monoclinic hafnium oxide (P2_1/c), point defect Ir_Hf, charge 0, spin 1/2, about C1 symmetry, nucleus: O with 1 Ir at 2.13 Å and 3 Hf at 2.17 to 2.32 Å, 2.13 Å from the atom with the most spin
functional: PBEsol on HSE06 geometries
¹⁷O isotropic hyperfine coupling constant: -6.54 MHz
¹⁷O anisotropic HFCC A_aniso (A∥ = A_iso + 2A_aniso): -3.50 MHz
¹⁷O CQ: -4.08 MHz
atomic spin population (Voronoi partitioning): 0.021 electrons

tetragonal SrTiO3 (I4/mcm), W on Ti's site, charge +1, spin 1/2, about C1 symmetry, nucleus: O with 1 Ti at 1.96 Å, 1 W at 1.97 Å and 2 Sr at 2.72 to 2.81 Å, 1.97 Å from the atom with the most spin
functional: DD-PBE0 on HSE06 geometries
remark: some of the distortion may be the host's own
¹⁷O isotropic hyperfine coupling constant: 4.06 MHz
¹⁷O anisotropic HFCC A_aniso (A∥ = A_iso + 2A_aniso): -1.28 MHz
¹⁷O CQ: -1.43 MHz
atomic spin population (Voronoi partitioning): 0.021 electrons

zirconium silicate (I4_1/amd), H_i–F_O center, charge +1, spin 1/2, about C1 symmetry, nucleus: O with 1 Si at 1.61 Å and 2 Zr at 2.12 to 2.20 Å, 2.12 Å from the atom with the most spin
functional: PBEsol on HSE06 geometries
remark: this charge is never the stable one
¹⁷O isotropic hyperfine coupling constant: 5.99 MHz
¹⁷O anisotropic HFCC A_aniso (A∥ = A_iso + 2A_aniso): -2.04 MHz
¹⁷O CQ: 2.55 MHz
atomic spin population (Voronoi partitioning): 0.036 electrons

alpha-alumina, O_i–La_Al center, charge +2, spin 1, about C1 symmetry, nucleus: O with 1 O at 1.32 Å, 1 Al at 1.79 Å and 1 La at 2.52 Å, part of the defect, 3.96 Å from the atom with the most spin
functional: DD-PBE0 on HSE06 geometries
¹⁷O isotropic hyperfine coupling constant: -24.6 MHz
¹⁷O anisotropic HFCC A_aniso (A∥ = A_iso + 2A_aniso): -49.1 MHz
¹⁷O CQ: 15.1 MHz
atomic spin population (Voronoi partitioning): 0.536 electrons

ordered Hf0.5Zr0.5O2 (Pc), V_O–Mg_Hf center, polar orthorhombic phase, Hf and Zr in alternate (001) planes, charge +1, spin 1/2, on the O site with 2 Hf and 1 Zr at a mean 2.11 Å, about C1 symmetry, nucleus: O with 2 Zr at 2.03 to 2.29 Å and 1 Hf at 2.11 Å, 2.55 Å from the atom with the most spin
functional: DD-PBE0 on HSE06 geometries
remark: this charge is never the stable one
¹⁷O isotropic hyperfine coupling constant: -15.1 MHz
¹⁷O anisotropic HFCC A_aniso (A∥ = A_iso + 2A_aniso): -17.6 MHz
¹⁷O CQ: 2.03 MHz
atomic spin population (Voronoi partitioning): 0.102 electrons

β-gallium oxide, Si_Ga–Li_Ga center, charge +1, spin 1, on the Ga site with 4 O at a mean 1.84 Å and the Ga site with 4 O at a mean 1.84 Å, about C1 symmetry, nucleus: O with 3 Ga at 1.85 to 2.00 Å, 4.93 Å from the atom with the most spin
functional: r²SCAN on HSE06 geometries
remark: in a test radical the isotropic part was over 25% off the all-electron value
¹⁷O isotropic hyperfine coupling constant: -19.2 MHz
¹⁷O anisotropic HFCC A_aniso (A∥ = A_iso + 2A_aniso): -13.8 MHz

m-zirconia, point defect Cr_Zr, charge -1, spin 3/2, about C1 symmetry, nucleus: O with 1 Cr at 1.94 Å and 2 Zr at 2.05 to 2.07 Å, 1.94 Å from the atom with the most spin
functional: r²SCAN on HSE06 geometries
remark: in a test radical the isotropic part was over 25% off the all-electron value
¹⁷O isotropic hyperfine coupling constant: 0.87 MHz
¹⁷O anisotropic HFCC A_aniso (A∥ = A_iso + 2A_aniso): 1.79 MHz

cubic Y2O3 (Ia-3), Zr on Y's site next to a vacancy of O, charge 0, spin 1/2, on the Y site with 6 O at a mean 2.28 Å, about C1 symmetry, nucleus: O with 1 Zr at 2.14 Å and 3 Y at 2.24 to 2.30 Å, 2.14 Å from the atom with the most spin
functional: r²SCAN on HSE06 geometries
remark: in a test radical the isotropic part was over 25% off the all-electron value
¹⁷O isotropic hyperfine coupling constant: -5.48 MHz
¹⁷O anisotropic HFCC A_aniso (A∥ = A_iso + 2A_aniso): -3.57 MHz

alpha-quartz silica, Li_i–Ga_Si center, charge -1, spin 1/2, about C1 symmetry, nucleus: O with 2 Si at 1.60 to 1.61 Å, 3.35 Å from the atom with the most spin
functional: r²SCAN on HSE06 geometries
remark: this charge is never the stable one; in a test radical the isotropic part was over 25% off the all-electron value
¹⁷O isotropic hyperfine coupling constant: -35.8 MHz
¹⁷O anisotropic HFCC A_aniso (A∥ = A_iso + 2A_aniso): -2.18 MHz

MgO (Fm-3m), N on O's site next to interstitial H, charge -1, spin 1/2, about Cs symmetry, nucleus: O with 1 H at 1.92 Å and 6 Mg at 2.04 to 2.25 Å, 1.92 Å from the atom with the most spin
functional: HSE06 hybrid DFT
remark: this charge is never the stable one
¹⁷O isotropic hyperfine coupling constant: -88.8 MHz
¹⁷O anisotropic HFCC A_aniso (A∥ = A_iso + 2A_aniso): -19.1 MHz
¹⁷O CQ: -0.38 MHz
EFG asymmetry parameter η: 0.04
atomic spin population (Voronoi partitioning): 0.113 electrons
s-projected spin magnetization within the atom's PAW sphere: 0.011 electrons

hexagonal lanthanum oxide, point defect Bi_La, charge +1, spin 1/2, about C3v symmetry, nucleus: O with 1 Bi at 2.14 Å and 3 La at 2.48 to 2.61 Å, with the most spin, mean of 3 alike
functional: PBEsol on HSE06 geometries
remark: this charge is never the stable one
¹⁷O isotropic hyperfine coupling constant: -20.0 MHz
¹⁷O anisotropic HFCC A_aniso (A∥ = A_iso + 2A_aniso): -22.7 MHz
¹⁷O CQ: -5.00 MHz
atomic spin population (Voronoi partitioning): 0.149 electrons

rutile TiO2 (P42/mnm), Ni on Ti's site, charge -1, spin 1/2, about C2h symmetry, nucleus: O with 2 Ti at 1.87 to 2.02 Å and 1 Ni at 1.91 Å, 1.91 Å from the atom with the most spin, mean of 4 alike
functional: DD-PBE0 on HSE06 geometries
¹⁷O isotropic hyperfine coupling constant: -10.0 MHz
¹⁷O anisotropic HFCC A_aniso (A∥ = A_iso + 2A_aniso): 1.93 MHz
¹⁷O CQ: -5.41 MHz
atomic spin population (Voronoi partitioning): -0.019 electrons

Si2N2O (Cmc21), C on N's site next to P on Si's site, charge +1, spin 1/2, about C1 symmetry, nucleus: O with 2 Si at 1.61 to 1.63 Å, 2.79 Å from the atom with the most spin
functional: HSE06 hybrid DFT
¹⁷O isotropic hyperfine coupling constant: -0.57 MHz
¹⁷O anisotropic HFCC A_aniso (A∥ = A_iso + 2A_aniso): -2.64 MHz
¹⁷O CQ: -5.21 MHz
EFG asymmetry parameter η: 0.02
atomic spin population (Voronoi partitioning): 0.013 electrons
site-projected net spin of p character (PAW sphere): 0.011 electrons

argutite (germanium dioxide), point defect Os_Ge, charge 0, spin 1, about D2h symmetry, nucleus: O with 3 Ge at 1.86 to 1.93 Å, 3.47 Å from the atom with the most spin, mean of 4 alike
functional: r²SCAN on HSE06 geometries
remark: in a test radical the isotropic part was over 25% off the all-electron value
¹⁷O isotropic hyperfine coupling constant: -1.68 MHz
¹⁷O anisotropic HFCC A_aniso (A∥ = A_iso + 2A_aniso): -0.29 MHz

wurtzite ZnO (P63mc), Mg on Zn's site next to Sn on Zn's site, charge +1, spin 1/2, about Cs symmetry, nucleus: O with 1 Sn at 2.03 Å and 3 Zn at 2.04 Å, 2.03 Å from the atom with the most spin
functional: PBEsol on HSE06 geometries
remark: probably depends on the cell's size
¹⁷O isotropic hyperfine coupling constant: -91.6 MHz
¹⁷O anisotropic HFCC A_aniso (A∥ = A_iso + 2A_aniso): -6.44 MHz
¹⁷O CQ: -2.89 MHz
atomic spin population (Voronoi partitioning): 0.057 electrons